First-principles data

| formula | case | method | remark | spin-only total magnetic moment of the supercell, charge state -1 [μB] | H–Si bond length, the shortest bond of the H atom, in charge state -1 [Å] | IAO partial charge on H (charge state -1) [e] |
|---|---|---|---|---|---|---|
| interstitial H near the interface of Si4O5N2 on Si(001) | 0.9 Å into the Si from interface 1, bonded to 1 N at charge +1, bonded to 1 Si at charge -1 | HSE06 | one site in one model | 0.00 | 1.518 | -0.19 |